Computed values

When the V$_{Mg}$[0] defect in Ga$_{2}$Mg$_{3}$PdY$_{3}$ in P-62m (magnesium-rich environment) is calculated with DFT (r2SCAN), the unrelaxed formation energy E$_{f}$ is 2.07 eV.

We ran DFT (r2SCAN) on a neutral Si vacancy in BaSi4O9 in P-6c2 (site 6k at 0.45 0.03 0.25, Si-rich) and found that its unrelaxed formation energy E$_{f}$ is 15.72 eV and its net magnetic moment change Δμ is 2 μ_B.

When a neutral Nb vacancy in Nb8Mn in I4/mmm (site 8i at 0.33 0 0, Nb-rich) is calculated with DFT (r2SCAN), the unrelaxed formation energy E$_{f}$ is 3.28 eV.

When the V$_{Mo}$[0] defect in scheelite-type barium molybdate in I4$_{1}$/a (molybdenum-rich environment) is calculated with DFT (r2SCAN), the unrelaxed formation energy E$_{f}$ is 18.24 eV.

We ran DFT (r2SCAN) on the V$_{Y}$[0] defect in Al$_{2}$Pt$_{5}$Y in I4/mmm (yttrium-rich environment) and found that its unrelaxed formation energy E$_{f}$ is 5.15 eV.

When the V$_{In}$[0] defect in delafossite silver indium oxide (indium-rich environment) is calculated with DFT (r2SCAN), the unrelaxed formation energy E$_{f}$ is 9.35 eV.

When the V$_{Si}$[0] defect in Fe$_{9}$LaSi$_{4}$ in I4/mcm (silicon-rich environment) is calculated with DFT (r2SCAN), the unrelaxed formation energy E$_{f}$ is 3.07 eV.

We ran r2SCAN+rVV10 on a neutral Si vacancy in dehydroxylated pyrophyllite (Al2Si4O11) in P-1 (site 2i at 0.23 0.51 0.7, Si-rich) and found that its unrelaxed formation energy E$_{f}$ is 16.63 eV.

We ran DFT (r2SCAN) on the V$_{Mn}$[0] defect in Bi$_{2}$MnZr$_{4}$ in I4/mcm (manganese-rich environment) and found that its unrelaxed formation energy E$_{f}$ is 2.97 eV.

We ran DFT (r2SCAN) on the V$_{Zr}$[0] defect in Cr$_{5}$P$_{3}$Zr in P2$_{1}$/m (zirconium-rich environment) and found that its unrelaxed formation energy E$_{f}$ is 3.75 eV.

We ran DFT (r2SCAN) on the V$_{Mg}$[0] defect in diopside (calcium magnesium metasilicate) in C2/c (magnesium-rich environment) and found that its unrelaxed formation energy E$_{f}$ is 11.64 eV.

We ran DFT (r2SCAN) on the V$_{Sn}$[0] defect in SnYZn in P6$_{3}$/mmc (tin-rich environment) and found that its unrelaxed formation energy E$_{f}$ is 3.23 eV.